DFT results

Crystal  Case  Theory  Si-N distance (bond to the leaving group) [Å]  Magnitude of the imaginary frequency [cm-1]  Si-O distance (forming bond) [Å]  Angle between the forming bond and the bond to the leaving group [degrees]
the first transition state in the aqueous cleavage of the Si-N bond of SiF3-N(SiH3)2 (a cluster model of silicon nitride) by water  no further explicit waters, etchant at 1 mol/L, associative path; at this point: Si-O forms  B3LYP-D4/C-PCM  1.691  96  2.320  84